First-principles data

WTaGe2Si2 (P4mm); DFT-r2SCAN; c33: 434.0 GPa; c44: 193.6 GPa; intraband plasma frequency ωp (isotropic average): 3.925 eV; Drude plasma frequency for light polarized in the basal plane: 4.516 eV; product of resistivity and electron mean free path, averaged over directions: 22.41 10⁻¹⁶ Ω m²; bulk resistivity × MFP, basal plane: 17.07 10⁻¹⁶ Ω m²
NaZnGe (P4/nmm); DFT-PBEsol; lowest ω_opt(Γ) (< 0 if imaginary): 86.61 cm^-1; phonon-limited basal-plane resistivity at room temperature: 14.02 micro-ohm cm; ρc (phonon-limited, 300 K): 73.11 micro-ohm cm; electron-phonon coupling strength λ: 0.433; electron mean free path λ (300 K): 9.632 nm